Within HSEsol, As2BaSb (C2/m, #12) is found to have a density of states within about 0.4 eV of the Fermi level of 0.050 states/eV per atom.